First-principles data

Si2Cl6 adsorbed on clean Si(100)-(2×2), primitive cell, buckled dimers, adsorbed without dissociation, 0.85/nm²
functional: rev-vdW-DF2//r2SCAN+rVV10
remark: the same calculation in r2SCAN+rVV10 missed its lab check; at best metastable, as a reacted form is lower in r2SCAN+rVV10
adsorption energy, negative when adsorption is favourable: -1.17 eV

SiCl2F2 on the Si-terminated (111) surface of NiSi2
functional: rev-vdW-DF2
remark: this method missed its lab check
surface binding energy of the adsorbate, Eb (negative if bound): -0.32 eV
ΔEf [HF(g)/SiH4(g)/HCl(g)/H2(g) reference]: -4.45 eV